## zirconia (space group P2₁/c), baddeleyite structure, axes a < b < c, β = 99°, in tension along [100], other stresses relaxed
DFT (r2SCAN) results
d(Zr–O) of the most stretched bond at tensile strain ε = 0%: 2.067 Å
d(Zr–O) of the most stretched bond at tensile strain ε = 1%: 2.076 Å
d(Zr–O) of the most stretched bond at tensile strain ε = 2.5%: 2.090 Å
d(Zr–O) of the most stretched bond at tensile strain ε = 5%: 2.115 Å
d(Zr–O) of the most stretched bond at tensile strain ε = 7.5%: 2.142 Å
d(Zr–O) of the most stretched bond at tensile strain ε = 8.8%: 2.157 Å